Computed values

Calculations on potassium tetrachloroborate (KBCl$_4$) [I-42m] with r²SCAN yield a formation energy of -1.54 eV per atom. With r2SCAN+rVV10, we obtain for indium(II) bromide (InBr$_2$) [I4$_1$/a] a formation energy of -0.89 eV per atom. Calculations on HfO$_6$Zr$_2$ [P2$_1$/c] with r²SCAN yield a formation energy of -3.69 eV per atom. With GGA-PBEsol, we obtain for LiVAs [P4/nmm] a formation energy of -0.58 eV per atom. With r2SCAN+U, we obtain for orthorhombic K3CeF7 [Pmn21] a formation energy of -3.53 eV per atom. With HSE06, we obtain for Ba$_2$CaO$_6$Te [Fm-3m] a formation energy of -2.43 eV per atom. Calculations on LiPSr [P-6m2] with r2SCANh yield a formation energy of -1.08 eV per atom. With r2SCAN0, we obtain for magnesium metaborate (MgB$_2$O$_4$) [C2] a formation energy of -2.78 eV per atom. With r²SCAN, we obtain for Li$_2$MgMn$_3$N$_3$ [P2$_1$/m] a formation energy of -0.52 eV per atom. Calculations on Sn$_7$Ti$_{10}$ [P-31m] with r²SCAN yield a formation energy of -0.39 eV per atom. Calculations on caesium triborate (CsB$_3$O$_5$) [Fdd2] with r²SCAN yield a formation energy of -2.56 eV per atom. With r²SCAN, we obtain for RbSrCd4 [Imm2] a formation energy of -0.18 eV per atom. With r²SCAN, we obtain for CILa$_2$N$_3$ [Cmmm] a formation energy of -1.39 eV per atom. With GGA-PBE, we obtain for perovskite neodymium orthochromite a formation energy of -2.71 eV per atom. Calculations on Na$_2$Se$_3$Zr [C2/m] with r2SCAN+rVV10 yield a formation energy of -1.54 eV per atom. With r²SCAN, we obtain for Mn4TaS8 [P3m1] a formation energy of -0.90 eV per atom.